Computed values

Task: estimate the Boltzmann equation in PET-MAD, on a structure that the potential relaxed and DFT didn't result for CuBe3BS5 in P1 (temperature: 300).
Answer: direction-averaged lattice thermal conductivity at 300 K from the phonon BTE with a machine-learning interatomic potential 16.01 W/(m·K), BTE-calculated κ_latt in the direction of easiest heat flow at 300 K (ML interatomic potential) 17.14 W/(m·K), min. principal κL (300 K, BTE, MLIP) 15.11 W/(m·K), highest-to-lowest directional ratio of lattice thermal conductivity κl at 300 K obtained by solving the BTE with a machine learning potential (MLP) 1.13, average isotopically pure lattice thermal conductivity at 300 K (BTE, machine-learning potential) 16.22 W/(m·K) and average phonon broadening relative to mode frequency at 300 K from the BTE with a machine-learning force field 0.83 %

Q: What does Boltzmann equation in PET-OMat, on a structure that the potential relaxed and DFT didn't give for Au2NiO4 in R-3m (temperature: 300, grain: 50)?
A: The direction-averaged lattice thermal conductivity at 300 K from the phonon BTE with a machine-learning interatomic potential is 3.53 W/(m·K), the BTE-calculated κ_latt in the direction of easiest heat flow at 300 K (ML interatomic potential) is 4.36 W/(m·K), the min. principal κL (300 K, BTE, MLIP) is 1.89 W/(m·K), the highest-to-lowest directional ratio of lattice thermal conductivity κl at 300 K obtained by solving the BTE with a machine learning potential (MLP) is 2.31, the average isotopically pure lattice thermal conductivity at 300 K (BTE, machine-learning potential) is 3.55 W/(m·K) and the average phonon broadening relative to mode frequency at 300 K from the BTE with a machine-learning force field is 2.46 %.

Task: estimate the Boltzmann equation in PET-OMat, on a structure that the potential relaxed and DFT didn't result for VCuO2 in R-3m (temperature: 300, grain: 50).
Answer: direction-averaged lattice thermal conductivity at 300 K from the phonon BTE with a machine-learning interatomic potential 16.55 W/(m·K), BTE-calculated κ_latt in the direction of easiest heat flow at 300 K (ML interatomic potential) 23.35 W/(m·K), min. principal κL (300 K, BTE, MLIP) 13.14 W/(m·K), highest-to-lowest directional ratio of lattice thermal conductivity κl at 300 K obtained by solving the BTE with a machine learning potential (MLP) 1.78, average isotopically pure lattice thermal conductivity at 300 K (BTE, machine-learning potential) 16.66 W/(m·K) and average phonon broadening relative to mode frequency at 300 K from the BTE with a machine-learning force field 5.17 %

Q: What does Boltzmann equation in PET-MAD, on a structure that the potential relaxed and DFT didn't give for NiAs2 in Pa-3 (temperature: 300)?
A: The direction-averaged lattice thermal conductivity at 300 K from the phonon BTE with a machine-learning interatomic potential is 27.70 W/(m·K), the BTE-calculated κ_latt in the direction of easiest heat flow at 300 K (ML interatomic potential) is 27.70 W/(m·K), the min. principal κL (300 K, BTE, MLIP) is 27.70 W/(m·K), the highest-to-lowest directional ratio of lattice thermal conductivity κl at 300 K obtained by solving the BTE with a machine learning potential (MLP) is 1.00, the average isotopically pure lattice thermal conductivity at 300 K (BTE, machine-learning potential) is 27.92 W/(m·K) and the average phonon broadening relative to mode frequency at 300 K from the BTE with a machine-learning force field is 0.34 %.

Q: What does Boltzmann equation in PET-MAD, on a structure that the potential relaxed and DFT didn't give for ZnGe7As2 in I-4m2 (temperature: 300) (remark: without scattering by electrons)?
A: The direction-averaged lattice thermal conductivity at 300 K from the phonon BTE with a machine-learning interatomic potential is 27.03 W/(m·K), the BTE-calculated κ_latt in the direction of easiest heat flow at 300 K (ML interatomic potential) is 30.36 W/(m·K), the min. principal κL (300 K, BTE, MLIP) is 20.38 W/(m·K), the highest-to-lowest directional ratio of lattice thermal conductivity κl at 300 K obtained by solving the BTE with a machine learning potential (MLP) is 1.49, the average isotopically pure lattice thermal conductivity at 300 K (BTE, machine-learning potential) is 29.01 W/(m·K) and the κL along a at 300 K (MLIP, BTE) is 30.36 W/(m·K).

Task: estimate the Boltzmann equation in PET-MAD, on a structure that the potential relaxed and DFT didn't result for Mg2SeS in I-42d (temperature: 300).
Answer: direction-averaged lattice thermal conductivity at 300 K from the phonon BTE with a machine-learning interatomic potential 15.00 W/(m·K), BTE-calculated κ_latt in the direction of easiest heat flow at 300 K (ML interatomic potential) 15.34 W/(m·K), min. principal κL (300 K, BTE, MLIP) 14.34 W/(m·K), highest-to-lowest directional ratio of lattice thermal conductivity κl at 300 K obtained by solving the BTE with a machine learning potential (MLP) 1.07, average isotopically pure lattice thermal conductivity at 300 K (BTE, machine-learning potential) 15.84 W/(m·K) and average phonon broadening relative to mode frequency at 300 K from the BTE with a machine-learning force field 0.68 %

Q: What does Boltzmann equation in PET-MAD, on a structure that the potential relaxed and DFT didn't give for Y3LaPbGe3O13 in P6_3 (temperature: 300)?
A: The direction-averaged lattice thermal conductivity at 300 K from the phonon BTE with a machine-learning interatomic potential is 1.10 W/(m·K), the BTE-calculated κ_latt in the direction of easiest heat flow at 300 K (ML interatomic potential) is 1.58 W/(m·K), the min. principal κL (300 K, BTE, MLIP) is 0.87 W/(m·K), the highest-to-lowest directional ratio of lattice thermal conductivity κl at 300 K obtained by solving the BTE with a machine learning potential (MLP) is 1.83, the average isotopically pure lattice thermal conductivity at 300 K (BTE, machine-learning potential) is 1.11 W/(m·K) and the average phonon broadening relative to mode frequency at 300 K from the BTE with a machine-learning force field is 3.72 %.

Q: What does Boltzmann equation in PET-MAD, on a structure that the potential relaxed and DFT didn't give for V4KO10F in Cmc2_1 (temperature: 300)?
A: The direction-averaged lattice thermal conductivity at 300 K from the phonon BTE with a machine-learning interatomic potential is 1.42 W/(m·K), the BTE-calculated κ_latt in the direction of easiest heat flow at 300 K (ML interatomic potential) is 1.72 W/(m·K), the min. principal κL (300 K, BTE, MLIP) is 0.83 W/(m·K), the highest-to-lowest directional ratio of lattice thermal conductivity κl at 300 K obtained by solving the BTE with a machine learning potential (MLP) is 2.08, the average isotopically pure lattice thermal conductivity at 300 K (BTE, machine-learning potential) is 1.42 W/(m·K) and the average phonon broadening relative to mode frequency at 300 K from the BTE with a machine-learning force field is 5.00 %.

Q: What does Boltzmann equation in PET-MAD, on a structure that the potential relaxed and DFT didn't give for Y2TiO5 in Pnma (temperature: 300)?
A: The direction-averaged lattice thermal conductivity at 300 K from the phonon BTE with a machine-learning interatomic potential is 7.42 W/(m·K), the BTE-calculated κ_latt in the direction of easiest heat flow at 300 K (ML interatomic potential) is 10.91 W/(m·K), the min. principal κL (300 K, BTE, MLIP) is 5.03 W/(m·K), the highest-to-lowest directional ratio of lattice thermal conductivity κl at 300 K obtained by solving the BTE with a machine learning potential (MLP) is 2.17, the average isotopically pure lattice thermal conductivity at 300 K (BTE, machine-learning potential) is 7.43 W/(m·K) and the average phonon broadening relative to mode frequency at 300 K from the BTE with a machine-learning force field is 1.98 %.

Q: What does Boltzmann equation in PET-MAD, on a structure that the potential relaxed and DFT didn't give for calcite-type GaBO3 (temperature: 300, grain: 20)?
A: The direction-averaged lattice thermal conductivity at 300 K from the phonon BTE with a machine-learning interatomic potential is 15.33 W/(m·K), the BTE-calculated κ_latt in the direction of easiest heat flow at 300 K (ML interatomic potential) is 16.15 W/(m·K), the min. principal κL (300 K, BTE, MLIP) is 14.92 W/(m·K), the highest-to-lowest directional ratio of lattice thermal conductivity κl at 300 K obtained by solving the BTE with a machine learning potential (MLP) is 1.08, the average isotopically pure lattice thermal conductivity at 300 K (BTE, machine-learning potential) is 15.63 W/(m·K) and the average phonon broadening relative to mode frequency at 300 K from the BTE with a machine-learning force field is 1.17 %.

Q: What does Boltzmann equation in PET-OMat, on a structure that the potential relaxed and DFT didn't give for VKO2 in R-3m (temperature: 300)?
A: The direction-averaged lattice thermal conductivity at 300 K from the phonon BTE with a machine-learning interatomic potential is 6.15 W/(m·K), the BTE-calculated κ_latt in the direction of easiest heat flow at 300 K (ML interatomic potential) is 6.66 W/(m·K), the min. principal κL (300 K, BTE, MLIP) is 5.13 W/(m·K), the highest-to-lowest directional ratio of lattice thermal conductivity κl at 300 K obtained by solving the BTE with a machine learning potential (MLP) is 1.30, the average isotopically pure lattice thermal conductivity at 300 K (BTE, machine-learning potential) is 6.18 W/(m·K) and the average phonon broadening relative to mode frequency at 300 K from the BTE with a machine-learning force field is 3.63 %.

Q: What does Boltzmann equation in PET-MAD, on a structure that the potential relaxed and DFT didn't give for Cs4Tl2Ti2O7 in P21/c (temperature: 300)?
A: The direction-averaged lattice thermal conductivity at 300 K from the phonon BTE with a machine-learning interatomic potential is 0.44 W/(m·K), the BTE-calculated κ_latt in the direction of easiest heat flow at 300 K (ML interatomic potential) is 0.49 W/(m·K), the min. principal κL (300 K, BTE, MLIP) is 0.34 W/(m·K), the highest-to-lowest directional ratio of lattice thermal conductivity κl at 300 K obtained by solving the BTE with a machine learning potential (MLP) is 1.45, the average isotopically pure lattice thermal conductivity at 300 K (BTE, machine-learning potential) is 0.44 W/(m·K) and the average phonon broadening relative to mode frequency at 300 K from the BTE with a machine-learning force field is 7.71 %.